Computed values

[PBE] tetragonal cesium yttrium tantalum oxide Cs2YTa2O8 in No. 123: ρ_calc = 6.062 g/cc, mean NN distance = 2.299 Å, a-axis lattice constant = 3.889 Å, unit-cell parameter c = 15.29 Å, Y-site bond length averaged over the 12 nearest neighbours = 2.658 Å
[PBEsol] trigonal CHfN2Ta2 in No. 164: ρ_calc = 14.68 g/cc, mean NN distance = 2.206 Å, a-axis lattice constant = 3.145 Å, unit-cell parameter c = 7.664 Å, Ta-site bond length averaged over the 6 nearest neighbours = 2.218 Å
[PBEsol] cubic yttrium indium nitride YIn3N4 in No. 221: ρ_calc = 7.762 g/cc, mean NN distance = 2.357 Å, a-axis lattice constant = 4.713 Å, In-site bond length averaged over the 6 nearest neighbours = 2.357 Å
[PBE] rhombohedral intermetallic LiMg in No. 166: ρ_calc = 1.231 g/cc, mean NN distance = 3.093 Å, a-axis lattice constant = 3.108 Å, unit-cell parameter c = 15.12 Å, Mg-site bond length averaged over the 12 nearest neighbours = 3.101 Å
[PBEsol] tetragonal ordered SnTe0.5S0.5 in No. 123: ρ_calc = 5.950 g/cc, mean NN distance = 3.023 Å, a-axis lattice constant = 4.274 Å, unit-cell parameter c = 6.065 Å, Sn-site bond length averaged over the 6 nearest neighbours = 3.026 Å
[PBE] LiNiO2 in I41/amd: ρ_calc = 4.849 g/cc, mean NN distance = 1.922 Å, a-axis lattice constant = 4.007 Å, unit-cell parameter c = 8.328 Å, closest interatomic contact involving nickel = 1.892 Å; vs experimental value: LiNiO2 (layered, R-3m): density 4.8 g/cm³ (theoretical (crystallographic) density)
[r2SCAN] orthorhombic GeSiZr in No. 22: ρ_calc = 6.138 g/cc, mean NN distance = 2.694 Å, a-axis lattice constant = 5.184 Å, b-axis length = 8.830 Å, unit-cell parameter c = 9.076 Å, Zr-site bond length averaged over the 10 nearest neighbours = 2.878 Å
[PBE] Cr3Si-type PtV3, -1.5% equibiaxial strain in (110): ρ_calc = 10.55 g/cc, mean NN distance = 2.454 Å, shortest Pt nearest-neighbour distance = 2.659 Å, d_max from Pt to its first coordination shell = 2.706 Å, strain perpendicular to the (110) plane = 1.388 %
[PBEsol] orthorhombic intermetallic Fe7Pt8Mn in No. 65: ρ_calc = 15.45 g/cc, mean NN distance = 2.647 Å, a-axis lattice constant = 10.80 Å, b-axis length = 14.83 Å, unit-cell parameter c = 2.692 Å, Mn-site bond length averaged over the 12 nearest neighbours = 2.687 Å
[PBE] rhombohedral lanthanum copper tin oxide La2CuSnO6 in No. 148: ρ_calc = 6.930 g/cc, mean NN distance = 2.144 Å, a-axis lattice constant = 5.799 Å, unit-cell parameter c = 13.73 Å, Cu-site bond length averaged over the 6 nearest neighbours = 2.105 Å
[PBEsol] orthorhombic ordered TaHf0.5Ti0.5O4 in No. 71: ρ_calc = 8.550 g/cc, mean NN distance = 2.017 Å, a-axis lattice constant = 6.084 Å, b-axis length = 6.694 Å, unit-cell parameter c = 6.831 Å, Ta-site bond length averaged over the 6 nearest neighbours = 2.026 Å
[r2SCAN] AlB2-type TaB2 in P6/mmm: ρ_calc = 12.26 g/cc, mean NN distance = 2.002 Å, a-axis lattice constant = 3.092 Å, unit-cell parameter c = 3.314 Å, Ta-site bond length averaged over the 12 nearest neighbours = 2.435 Å; vs experimental value: density 12.6 g/cm³ (AlB2 type, X-ray), a = 3.098, c = 3.241 Å (AlB2 type)
[r2SCAN] orthorhombic ordered In0.75Ga0.25P0.25Sb0.75 in No. 38: ρ_calc = 5.410 g/cc, mean NN distance = 2.617 Å, a-axis lattice constant = 4.436 Å, b-axis length = 8.902 Å, unit-cell parameter c = 12.60 Å, P-site bond length averaged over the 4 nearest neighbours = 2.606 Å
[PBEsol] hexagonal Nb4OP2 in No. 187: ρ_calc = 6.955 g/cc, mean NN distance = 2.254 Å, a-axis lattice constant = 3.468 Å, unit-cell parameter c = 10.31 Å, mean first-shell distance ⟨R⟩ for the Nb site = 2.314 Å
[PBE] KLiTa2O6 in Cmmm: ρ_calc = 6.583 g/cc, mean NN distance = 2.144 Å, a-axis lattice constant = 7.955 Å, b-axis length = 8.000 Å, unit-cell parameter c = 3.995 Å, K-site bond length averaged over the 8 nearest neighbours = 2.786 Å
[PBEsol] tetragonal tantalum vanadium oxide TaVO5 in No. 107: ρ_calc = 4.344 g/cc, mean NN distance = 1.801 Å, a-axis lattice constant = 5.099 Å, unit-cell parameter c = 9.171 Å, V-site bond length averaged over the 5 nearest neighbours = 1.795 Å